First-principles data

Within r2SCAN+rVV10, a free-standing (110) film of 4 cation layers cut from tetragonal (P42/nmc) Hf0.5Zr0.5O2 (indexed on a 3.6 × 3.6 × 5.2 Å cell, Hf and Zr in alternate planes, with 2 × (O replaced by 2 F) on each face per 26 Å² cell) (remark: not checked against measurements; the film left that phase as it relaxed, and what it became depends on the search) is found to have a change from the bulk in the spacing between cation layers 1 and 2 (counted from the surface, mean of both faces) of 11.7 % and a change from the bulk in the spacing between cation layers 2 and 3 (counted from the surface, mean of both faces) of -7.9 %. Within r2SCAN+rVV10, a freestanding (111)-oriented monoclinic ZrO2 (P21/c) thin film with a thickness of 5 cation layers (with 3 NH3 taken up on each face per 49 Å² cell) (remark: not checked against measurements) is found to have a change from the bulk in the spacing between cation layers 1 and 2 (counted from the surface, mean of both faces) of 0.0 % and a change from the bulk in the spacing between cation layers 2 and 3 (counted from the surface, mean of both faces) of 0.3 %. a free-standing (001) film of 6 cation layers cut from polar orthorhombic (Pca21) HfO2 (polar axis c, at -1.5% biaxial strain, with 1 × (OH⁻ added on the positive face and H⁺ added on the negative face) per 25 Å² cell) was studied in r2SCAN+rVV10 (remark: not checked against measurements), where its change from the bulk in the spacing between cation layers 1 and 2 (counted from the polarization's positive face) equals -3.4 %, its change from the bulk in the spacing between cation layers 2 and 3 (counted from the polarization's positive face) equals -0.4 %, its change from the bulk in the spacing between cation layers 3 and 4 (counted from the polarization's positive face) equals -0.4 %, its change from the bulk in the spacing between cation layers 4 and 5 (counted from the polarization's positive face) equals 0.3 % and its change from the bulk in the spacing between cation layers 5 and 6 (counted from the polarization's positive face) equals -0.9 %.